Simulation summary

Ni7PtSn8 in P-3m1 (-1.5% uniaxial strain along [1-100]) was studied in r2SCAN, where its density of states within about 0.4 eV of the Fermi level equals 0.437 states/eV per atom, its energy relative to the unstrained cell equals 1.343 meV/atom and its uniaxial stress, positive in tension equals -1.717 GPa. ZrMoSi2C4 in P3m1 (P3m1 order with 20% unlike pairs) was studied in HSE06 (remark: doubtful: the average over energy may be far from the value at the Fermi level itself, and can even change the other way), where its density of states within about 0.4 eV of the Fermi level equals 0.242 states/eV per atom. Within PBEsol, Sn2Co4MnTi in P4/nmm, No. 129 is found to have a density of states within about 0.4 eV of the Fermi level of 0.490 states/eV per atom, a spin polarisation near the Fermi level of 28.50 % and a largest spin moment on one atom of 3.277 μB. Within PBEsol, CGe14Si in P3m1 is found to have a density of states within about 0.4 eV of the Fermi level of 0.101 states/eV per atom.